Task: estimate the PBE0-D4//rev-vdW-DF2 result for the sublimation Sm(C2H12B2N)3(s) → Sm(C2H12B2N)3(g) (C2H12B2N has SMILES [BH3-][N+]([BH3-])(C)C) (chain structure, space group P21/c, 4 formula units per primitive cell) (remark: the same calculation in rev-vdW-DF2 missed its lab check on differences between like compounds).
Answer: sublimation energy excluding zero-point and thermal contributions 113.6 kJ mol⁻¹, approximate solid-to-gas enthalpy change at 298 K (static energy change − 2RT) 108.7 kJ mol⁻¹ and DFT-D4 dispersion term in the electronic sublimation energy 117.8 kJ mol⁻¹

Task: estimate the HSE06 on r²SCAN geometries result for a Zn atom (with a share of the trapped electrons; neighbours O at 2.01, 2.02 and 2.04 Å; nearest metal In at 2.65 Å; 1.52 Å from the defect) at an O vacancy (charge 0; the missing O was bonded to 2 In, 1 Ga and 1 Zn; nearest metals Zn at 1.5 Å, In at 1.9 Å, Ga at 2.1 Å, In at 3.0 Å and Ga at 3.6 Å) in amorphous InGaZnO4 (cooled at 3 K/ps) (remark: such values missed their lab check; a learned potential made the glass; includes a lasting rearrangement of the glass).
Answer: ⁶⁷Zn quadrupole coupling C_Q (eQV_zz/h) 21.9 MHz and electric field gradient asymmetry parameter 0.30